DFT results

zinc impurity at the (11-24)[1-100] symmetric tilt boundary in hexagonal close-packed ruthenium, 1 solute atom per 0.65 nm² by RPBE (remark: the same calculation in r2SCAN missed its lab check) → lowest segregation energy, referenced to a substitutional site in bulk Ru (negative values favour segregation) -0.74 eV